First-principles data

[r²SCAN] VRuTe₃ (vanadium ruthenium telluride) (R3̄) (remark: doubtful: the cell and its end members may not have kept one structure): energy of mixing from Ru2Te3 and V2Te3 in the R-3 structure = -1.571 meV/atom